Calculated properties

* amorphous Ga-Zn mixed oxide with a molar Ga-to-Zn ratio of 2:1, Ga atom (neighbours O at 1.87, 1.92, 1.93, 1.95 and 1.95 Å; nearest metal Ga at 2.89 Å), quenched, defect-free, sample ID 5: LAK ΔSCF on r²SCAN geometries (remark: not checked against measurements; a learned potential made the glass) core-level Ga 2p binding-energy shift (relative to its element's mean in the defect-free film) -0.25 eV
* AlNb3 (Pm-3n, no. 223), random distribution of aluminum vacancies, 6.2 defects per 100 lattice sites, i.e. 25% of the Al sublattice: PBEsol (remark: the lattice partly rebuilt itself on relaxing; not fully relaxed) shortest distance from Al to the nearest Al 4.12 Å, shortest distance from Al to the nearest Nb 2.67 Å, shortest distance from Nb to the nearest Nb 2.41 Å
* GaSb (F-43m, no. 216), isotropic in-plane tensile strain, (110) orientation, out-of-plane lattice spacing optimized: r²SCAN biaxial modulus (at small strain) 117 GPa
* gaseous VCl3(OtBu), name: (tert-butoxo)trichlorovanadium: binary-encounter-Bethe (BEB) theory on G0W0 levels//ωB97X-D3(BJ) (remark: not checked against measurements) total electron-impact ionization cross section at 70 eV 26.3 Å², total electron-impact ionization cross section at 100 eV 25.7 Å², total electron-impact ionization cross section at 200 eV 20.5 Å², total electron-impact ionization cross section at 500 eV 12.1 Å², total electron-impact ionization cross section at 1000 eV 7.33 Å²
* InGaZnO4 (P2/m), Ga on Zn's site next to Zn on Ga's site, with its cations ordered, net spin 1 μB at charge +1 and 0 μB at charge 0, in a metastable form at charge +1: HSE06 (remark: such values missed their lab check) effective phonon energy (charge +1, along the +1/0 configuration coordinate) 22 meV, relaxation energy (charge 0, from the geometry of charge +1) 1.06 eV, Huang Rhys factor (charge 0, from the geometry of charge +1) 30, effective phonon energy (charge 0, along the +1/0 configuration coordinate) 30 meV, emission width at 0 K (electron capture at charge +1) 0.51 eV
* AlV2C (P63/mmc, no. 194), Rh diffusing by the vacancy mechanism, substitutional on the Al site, paired with V_Al: PBEsol on r²SCAN geometries (remark: not checked against measurements) solute-vacancy binding energy (positive if they attract) -0.07 eV
* In4NiCa (Cmcm, no. 63), no grain boundaries, completely diffuse surface scattering, orientation average: RPBE + a Boltzmann size-effect model (remark: not checked against measurements; its bulk resistivity comes from a calculation that missed its lab check) square-wire resistivity at 295 K (5 nm wide) 51.8 μΩ cm, square-wire resistivity at 295 K (10 nm wide) 34.5 μΩ cm, square-wire resistivity at 295 K (20 nm wide) 25.8 μΩ cm, square-wire resistivity at 295 K (50 nm wide) 20.7 μΩ cm
* WSi2 (I4/mmm), Rh migration by the vacancy mechanism, on W's site, paired with a vacancy of W: r²SCAN (remark: not checked against measurements; an upper bound; activation energies built on it missed their lab check) migration barrier (within the (001) plane) 6.82 eV, upper bound on the migration barrier (in all three dimensions) 7.84 eV, top of the highest hop in which the guest moves (above the lowest guest-vacancy pair) 5.45 eV
* heavily beryllium-doped InAlP2 (P-4m2) with 12.5% indium-site substitution (1.4×10²¹ cm⁻³), chemically ordered alloy, periodic neutral impurities, r2SCAN lattice of the undoped host, spin-orbit coupling neglected: HSE06 on r²SCAN geometries (remark: this method missed its lab check) calculated change in the band gap on doping (between the host-like band edges) -0.025 eV
* bare α-Al2O3(0001), surface O atom (bonded to 3 Al, and to C of the adsorbate; level with the adsorbate-free surface's top heavy atom) beside intact adsorbed HCHO, coverage 0.73 per nm²: HSE06 ΔSCF on r²SCAN+rVV10 geometries core-level O 1s binding energy (from the vacuum level of the adsorbate-free surface, calibrated to one measured line) 536.90 eV, core-level O 1s binding-energy shift (relative to the substrate's own line) 1.66 eV
* AlN, defect pair of Ti on the Al site and Ge on the Al site (Ti_Al–Ge_Al), most favourable atomic arrangement for each defect charge: r²SCAN (remark: its two charges lie on unlike sites or axes; not checked against measurements) transition level above valence band (+1/-1) 3.75 eV, pressure coefficient of the transition level's height above the valence band (+1/-1) 18 meV/GPa, pressure coefficient of the transition level's depth below the conduction band (+1/-1) 24 meV/GPa
* R3m-phase InGaZnO4 doped on the Zn site at As/(As + Zn) = 11.1 at.% (1.4×10²¹ As atoms/cm³), crystal with Ga and Zn in separate layers, periodic array of neutral dopants, at the undoped r2SCAN lattice, site symmetry 1: r²SCAN (remark: not checked against measurements; the cell's shape limits the site symmetry; another form is close in energy, and other methods may prefer it) mean nearest-neighbor distance of As 2.044 Å, shortest nearest-neighbor distance of As 1.841 Å, longest nearest-neighbor distance of As 2.630 Å, displacement of As from the lattice site 0.12 Å, mean nearest-neighbor distance of the replaced atom in the undoped host 1.987 Å
* amorphous In-Ga-Zn-O (In:Ga:Zn = 4:1:1), O atom (bonded to 3 In at 2.07 to 2.25 Å), quenched, defect-free, sample ID 6: r²SCAN (remark: such values missed their lab check; a learned potential made the glass; the sign means little, as η is near 1) quadrupole coupling C_Q of ¹⁷O 3.03 MHz, field-gradient asymmetry η 0.91
* reaction Hf(CH3O)(MeCp)2(CH3)* + H* → Hf(MeCp)2(CH3)* + CH3OH* on Si-terminated HfSi(210) (axes b < c < a): harmonic transition-state theory on r²SCAN+rVV10//rev-vdW-DF2 (remark: the same calculation in rev-vdW-DF2 missed its lab check on barriers) log10 of the forward rate constant in s⁻¹ (200 °C, per site at unit coverages) -5.2, log10 of the forward rate constant in s⁻¹ (300 °C, per site at unit coverages) -2.0, log10 of the forward rate constant in s⁻¹ (400 °C, per site at unit coverages) 0.3, log10 of the backward rate constant in s⁻¹ (300 °C, per site at unit coverages) 0.9
* cubic BAs (F-43m, no. 216), Ni on the B site (Ni_B), +1 charge state, excluding phonon scattering by free carriers: r²SCAN + T-matrix and Boltzmann transport (remark: this method missed its lab check on dopants that give free carriers; rough, as its electronic state depends on the k-points) threshold defect concentration (lowering the lattice thermal conductivity at 300 K by 10%) 3.1e+17 cm⁻³, threshold defect concentration (lowering the lattice thermal conductivity at 300 K by 50%) 3.2e+18 cm⁻³
* adsorbate-free W2N(001) (tetragonal, β-Mo2N prototype), ordered monolayer of the amine C18H39N (R-NH2 → RNH2*, R = octadecyl), coverage 5.46 molecules nm⁻², 1 per surface cell: BEEF-vdW on rev-vdW-DF2 geometries (remark: this kind of calculation missed its lab check; such changes were mostly too negative; its size may be too small, as electrons can leak through the layer) change in work function on coating -2.33 eV
* dissociation of adsorbed Si2H6 into 2 adsorbed SiH3 on Mo(321) at a F precoverage of 10.8 nm⁻², 1.11 nm² surface supercell: harmonic transition-state theory on r²SCAN+rVV10//rev-vdW-DF2 (remark: the same calculation in rev-vdW-DF2 missed its lab check on clean surfaces' barriers; an adsorbate has partly split; an adsorbed state may be short-lived; it may split as it lands; the layer rearranges into a higher form than its reference, and a lower one may exist; the barrier may be too low, as DFT didn't follow the whole path) log10 of the forward rate constant in s⁻¹ (200 °C) 4.2, log10 of the forward rate constant in s⁻¹ (300 °C) 5.8, log10 of the forward rate constant in s⁻¹ (400 °C) 6.8
* vacuum-separated Hf0.5Zr0.5O2 (100) slab containing 8 cation planes and constructed from the tetragonal structure (space group P42/nmc), orientation given in the axes of a 3.6 × 3.6 × 5.2 Å cell, Hf planes alternating with Zr planes, 1 HF per surface, in-plane cell area 37 Å²: HSE06 on r²SCAN+rVV10 geometries (remark: not checked against measurements) energy of the crystal that it was cut from relative to the bulk monoclinic (P21/c) phase 124.3 meV per cation
* amorphous In-Ga-Zn oxide (In:Ga:Zn = 10:1:1), O atom (bonded to 2 In and 1 Ga; 3.59 Å from the defect) at an O vacancy with one H 2.7 Å away (charge -1; as H on metal; the missing O was bonded to 3 In; the metals nearest to the vacant site are Ga at 1.6 Å, In at 2.1 Å, In at 2.1 Å, In at 2.2 Å and In at 3.9 Å): r²SCAN (remark: such values missed their lab check; a learned potential made the glass; it may ionize in a larger cell; metals trap two of the electrons, and in HSE06 such forms are almost never as stable as charge +1) quadrupole coupling C_Q of ¹⁷O 4.48 MHz, field-gradient asymmetry η 0.40
* product complex of the gas-phase abstraction SiH(N(CH3)2)3 + O → SiH(N(CH2)(CH3))(N(CH3)2)2 + OH, triplet spin state: r²SCAN-D4//ωB97X-D3(BJ) (remark: not checked against measurements) enthalpy at 298 K relative to the separated reactants -101.5 kJ/mol
* initially bare rutile SnO2(110), after replacing 2.3 O per nm² by S, surface unit cell of 1.29 nm²: r²SCAN+rVV10 (remark: sensitive to the slab's thickness) highest occupied level of the slab's upper half (relative to vacuum) -7.17 eV, lowest unoccupied level of the slab's upper half (relative to vacuum) -6.45 eV
* rutile GeO2, Hg on the Ge site (Hg_Ge), charge -1, spin 1/2, about D2h symmetry, nucleus: O with 2 Ge at 1.78 Å and 1 Hg at 2.15 Å, 2.15 Å from the atom with the most spin, mean of 2 alike: HSE06 isotropic ¹⁷O hyperfine coupling a 14.5 MHz, axial ¹⁷O hyperfine coupling b (A∥ = a + 2b) 0.48 MHz, quadrupole coupling eQVzz/h of ¹⁷O 6.78 MHz, field-gradient asymmetry η 0.86, net spin on the atom (in its Voronoi cell) -0.009 electrons, net s spin on the atom (in its PAW sphere) -0.002 electrons
* the aqueous cleavage of the Si-O bond of Si(C(CH3)3)(CH3)2-OSiH3 (a cluster model of a silylated oxide or low-k film) by H3PO4, 3 further explicit waters, etchant at 1 mol/L, direct path with no adduct: r²SCAN-D4/SMD//B3LYP-D4 (remark: this method missed its lab check) Gibbs energy of the reactant complex relative to the separated reactants (25 °C) 22.2 kJ/mol, Gibbs energy of the transition state relative to the separated reactants (Si-O forms, Si-O breaks and 3 H transfers, 25 °C) 132.3 kJ/mol, Gibbs energy of the product complex relative to the separated reactants (25 °C) 8.4 kJ/mol
* 4-layer stack of MoSi2N4 in AbBcBbA CaAbAaC AbBcBbA BcCaCcB stacking, site letters run upward through the stack, cations lowercase and anions uppercase: HSE06 on r²SCAN+rVV10 geometries (remark: not checked against measurements) mean electrostatic potential at layer 2's atoms minus layer 1's (from the bottom) -119.0 mV, mean electrostatic potential at layer 3's atoms minus layer 2's (from the bottom) 124.9 mV, mean electrostatic potential at layer 4's atoms minus layer 3's (from the bottom) 122.1 mV
* amorphous form of Ga2O3, O atom (bonded to 3 Ga; 2.86 Å from the defect) at an O vacancy with one H 2.3 Å away (charge -1; as H on metal; the missing O was bonded to 3 Ga; the metals nearest to the vacant site are Ga at 1.0 Å, Ga at 1.7 Å, Ga at 3.0 Å, Ga at 3.5 Å and Ga at 3.6 Å): HSE06 on r²SCAN geometries (remark: such values missed their lab check; a learned potential made the glass; metals trap two of the electrons; includes a lasting rearrangement of the glass) quadrupole coupling C_Q of ¹⁷O 5.33 MHz
* amorphous Ga-Zn mixed oxide with a molar Ga-to-Zn ratio of 1:1, Ga atom (bonded to 4 O; 3.22 Å from the defect) at an O vacancy holding one H (charge +1; as H on metal; the missing O was bonded to 1 Ga and 2 Zn; nearest metals Zn at 1.6 Å, Zn at 1.9 Å, Ga at 2.8 Å, Ga at 3.2 Å and Ga at 3.4 Å): r²SCAN (remark: not checked against measurements; a learned potential made the glass; includes a lasting rearrangement of the glass; without the cell's charged background, about 0.2 eV higher per unit of positive charge; with the core hole its sign may differ) initial-state Ga 1s binding-energy shift (relative to its element's mean in the defect-free film) 0.11 eV, initial-state Ga 1s binding-energy shift (relative to the same atom without the defect) 0.02 eV
* single Ir adatom at an Ge-substituted B-type step of Ir(111), with every second edge atom replaced by Ge: transition-state theory on RPBE with r²SCAN+rVV10's prefactor (remark: the same calculation in r2SCAN+rVV10 missed its lab check on barriers; the adatom is metastable, as it's lower once it enters or rearranges the surface; the added element's arrangement is assumed) rate per path of hopping on the terrace (100 °C) 1.1e+08 s⁻¹
* reaction SiH3CH3* → SiH2CH3* + H* on Si-terminated MnP-type RhSi(011) (axes b < a < c) precovered with 4.4 CH2CHCH2 per nm², 1.58 nm² surface supercell: optB88-vdW//rev-vdW-DF2 (remark: not checked against measurements) reaction energy (each species adsorbed separately) -0.21 eV
* second intermediate in the aqueous cleavage of the Si-Si bond of Si(OH)2-Si on an edge of a ten-atom cage cut from silicon and capped with H, as on a (100) face (a cluster model of silicon) by HF2⁻ with NH4⁺, 3 further explicit waters, etchant at 1 mol/L, its parts already together, associative path; at this point: with the bond broken and a new group on the center: B3LYP-D4/C-PCM Si-Si distance (bond to the leaving group) 4.230 Å, Si-F distance (new bond) 1.630 Å, angle between the new bond and the bond to the leaving group 142 degrees
* 3C-SiC (F-43m), B on Si's site next to C on Si's site, 3C polytype, charge 0, spin 1/2, about Cs symmetry, nucleus: Si with 4 C at 1.88 to 1.92 Å, 4.32 Å from the atom with the most spin: HSE06 net spin on the atom (in its Voronoi cell) 0.010 electrons, net s spin on the atom (in its PAW sphere) 0.001 electrons, net p spin on the atom (in its PAW sphere) 0.005 electrons, net d spin on the atom (in its PAW sphere) 0.001 electrons
* diffusion of the interstitial N along the coherent interface of C54 TiSi2(001) with O-terminated α-quartz SiO2(0001), 1 surface cells matched to 1, twisted by 0.1°, SiO2 under -2.9% and -3.4% strain, shortest axis taken as a and longest as c: PBEsol (remark: the same calculation in r2SCAN missed its lab check; an idealized interface) segregation energy from the same defect in bulk TiSi2 (negative if bound) -2.12 eV
* InAs (F-43m, no. 216), uniaxial tension along [100] superimposed on a constant hydrostatic pressure of 4 GPa, other stress components relaxed, stress and strain relative to the hydrostatic state: r²SCAN (remark: on a k-mesh that may miss the band edges; past the first instability in r2SCAN) calculated band gap (at 22.5% tensile strain) 0.00 eV, calculated band gap (at 25% tensile strain) 0.00 eV, calculated band gap (at 27.5% tensile strain) 0.00 eV, calculated band gap (at 30% tensile strain) 0.00 eV, calculated band gap (at 32.5% tensile strain) 0.00 eV, calculated band gap (at 35% tensile strain) 0.00 eV